DFT results

4H-silicon carbide, Cl–H complex (Cl<sub>C</sub>–H<sub>i</sub>), k-type C site, M = 1 μB (q = +1), M = 0 μB (q = 0), metastable structure at q = 0 / HSE06 (remark: depends on the cell's size; such barriers missed their lab check, and real ones can be far lower) / classical barrier for electron capture at charge state +1 (configuration-coordinate diagram) 0.02 eV / nonradiative electron capture barrier in the Marcus approximation, charge state +1 before capture 0.00 eV
monoclinic ZrO2 (P21/c), Ga on Zr's site, net spin 3 μB at charge +2 and 2 μB at charge +1 / r2SCAN (remark: the same atoms are lower as another defect; one charge would lose its carrier to a band; the host also self-traps holes; from an extrapolated curve; such barriers missed their lab check, and real ones can be far lower) / classical activation energy for hole capture at charge +1, from the CC diagram 0.32 eV / Marcus-theory energy barrier to hole capture, initial charge +1 0.33 eV